Q: What does DFT (r2SCAN) give for Al2 Dy1 Ge2 [No. 164]?
A: The ratio of the second-greatest to the greatest of the three principal plasma energies is 1, the share of sunlight that a flat surface absorbs is 48 %, the transmittance of daylight through a film 10 nm thick is 28 %, the plasmonic quality −ε1/ε2 at 633 nm is 0.00, the reflectance at 633 nm is 44 % and the contrast of the reflectance between polarisations at 633 nm is 0 points.

Task: estimate the r2SCAN+rVV10 result for Au3 Na8 [No. 166].
Answer: ratio of the second-greatest to the greatest of the three principal plasma energies 1, share of sunlight that a flat surface absorbs 25 %, transmittance of daylight through a film 10 nm thick 56 %, plasmonic quality −ε1/ε2 at 633 nm 1.91, reflectance at 633 nm 79 % and contrast of the reflectance between polarisations at 633 nm 9 points

Q: What does DFT (r2SCAN) give for LaCoSiN [P4/nmm]?
A: The ratio of the second-greatest to the greatest of the three principal plasma energies is 1, the share of sunlight that a flat surface absorbs is 56 %, the transmittance of daylight through a film 10 nm thick is 53 %, the plasmonic quality −ε1/ε2 at 633 nm is 0.00, the reflectance at 633 nm is 35 % and the contrast of the reflectance between polarisations at 633 nm is 10 points.

Task: estimate the DFT (r2SCAN) result for BiMnO3 [Pnma].
Answer: ratio of the second-greatest to the greatest of the three principal plasma energies 0.95, share of sunlight that a flat surface absorbs 74 %, transmittance of daylight through a film 200 nm thick 17 %, plasmonic quality −ε1/ε2 at 555 nm 0.00, reflectance at 555 nm 17 % and contrast of the reflectance between polarisations at 555 nm 2 points

Task: estimate the DFT (r2SCAN) result for S2 Zr5 [No. 15].
Answer: ratio of the second-greatest to the greatest of the three principal plasma energies 0.95, share of sunlight that a flat surface absorbs 42 %, transmittance of daylight through a film 10 nm thick 20 %, plasmonic quality −ε1/ε2 at 633 nm 0.00, reflectance at 633 nm 57 % and contrast of the reflectance between polarisations at 633 nm 6 points

Task: estimate the DFT (r2SCAN) result for MgZr4C3 [R-3m].
Answer: ratio of the second-greatest to the greatest of the three principal plasma energies 1, share of sunlight that a flat surface absorbs 48 %, transmittance of daylight through a film 200 nm thick 0.00 %, plasmonic quality −ε1/ε2 at 555 nm 0.00, reflectance at 555 nm 50 % and contrast of the reflectance between polarisations at 555 nm 11 points

Task: estimate the DFT (r2SCAN) result for V-phase Nb₄Ni₄Si₇.
Answer: ratio of the second-greatest to the greatest of the three principal plasma energies 0.97, share of sunlight that a flat surface absorbs 45 %, transmittance of daylight through a film 10 nm thick 25.4 %, plasmonic quality −ε1/ε2 at 555 nm 0.00, reflectance at 555 nm 51 % and contrast of the reflectance between polarisations at 555 nm 0 points

Task: estimate the DFT (r2SCAN) result for Mn1 Pt5 [No. 65].
Answer: ratio of the second-greatest to the greatest of the three principal plasma energies 0.92, share of sunlight that a flat surface absorbs 29 %, transmittance of daylight through a film 200 nm thick 0.00 %, plasmonic quality −ε1/ε2 at 555 nm 0.50, reflectance at 555 nm 67 % and contrast of the reflectance between polarisations at 555 nm 1 points

Task: estimate the DFT (r2SCAN) result for N6 Ta3 Zr1 [No. 11].
Answer: ratio of the second-greatest to the greatest of the three principal plasma energies 0.57, share of sunlight that a flat surface absorbs 67 %, transmittance of daylight through a film 10 nm thick 53 %, plasmonic quality −ε1/ε2 at 633 nm 0.00, reflectance at 633 nm 29 % and contrast of the reflectance between polarisations at 633 nm 5 points

Q: What does DFT (r2SCAN) give for Bi1 In1 Sr1 [No. 62] (remark: only rough, in a semimetal)?
A: The ratio of the second-greatest to the greatest of the three principal plasma energies is 0.83.

Q: What does r2SCAN+rVV10 give for Rb1 Sb2 Sn2 [No. 12]?
A: The ratio of the second-greatest to the greatest of the three principal plasma energies is 0.46, the share of sunlight that a flat surface absorbs is 56 %, the transmittance of daylight through a film 10 nm thick is 32 %, the plasmonic quality −ε1/ε2 at 633 nm is 0.00, the reflectance at 633 nm is 45 % and the contrast of the reflectance between polarisations at 633 nm is 21 points.

Q: What does r2SCAN+rVV10 give for Cu1 Li2 Sn2 [No. 141]?
A: The ratio of the second-greatest to the greatest of the three principal plasma energies is 1, the share of sunlight that a flat surface absorbs is 42 %, the transmittance of daylight through a film 10 nm thick is 44 %, the plasmonic quality −ε1/ε2 at 633 nm is 0.00, the reflectance at 633 nm is 26 % and the contrast of the reflectance between polarisations at 633 nm is 4 points.

Task: estimate the DFT (r2SCAN) result for rock salt niobium mononitride.
Answer: ratio of the second-greatest to the greatest of the three principal plasma energies 1, share of sunlight that a flat surface absorbs 10 %, transmittance of daylight through a film 10 nm thick 33 %, plasmonic quality −ε1/ε2 at 633 nm 3.59, reflectance at 633 nm 90 % and contrast of the reflectance between polarisations at 633 nm 0 points

Task: estimate the r2SCAN+rVV10 result for Al1 Ga3 La3 [No. 12].
Answer: ratio of the second-greatest to the greatest of the three principal plasma energies 0.92, share of sunlight that a flat surface absorbs 44 %, transmittance of daylight through a film 10 nm thick 20 %, plasmonic quality −ε1/ε2 at 633 nm 0.00, reflectance at 633 nm 54 % and contrast of the reflectance between polarisations at 633 nm 4 points

Q: What does DFT (r2SCAN) give for La2YIr [Pnma]?
A: The ratio of the second-greatest to the greatest of the three principal plasma energies is 0.98, the share of sunlight that a flat surface absorbs is 40 %, the transmittance of daylight through a film 10 nm thick is 30 %, the plasmonic quality −ε1/ε2 at 633 nm is 0.29, the reflectance at 633 nm is 57 % and the contrast of the reflectance between polarisations at 633 nm is 3 points.

Task: estimate the DFT (r2SCAN) result for Ir2 Rh7 [No. 164].
Answer: ratio of the second-greatest to the greatest of the three principal plasma energies 1, share of sunlight that a flat surface absorbs 17 %, transmittance of daylight through a film 10 nm thick 9 %, plasmonic quality −ε1/ε2 at 633 nm 1.00, reflectance at 633 nm 81 % and contrast of the reflectance between polarisations at 633 nm 0 points

Task: estimate the DFT (r2SCAN) result for Au1 Nb2 Ta1 [No. 131].
Answer: ratio of the second-greatest to the greatest of the three principal plasma energies 0.99, share of sunlight that a flat surface absorbs 33 %, transmittance of daylight through a film 10 nm thick 14 %, plasmonic quality −ε1/ε2 at 633 nm 0.21, reflectance at 633 nm 64 % and contrast of the reflectance between polarisations at 633 nm 3 points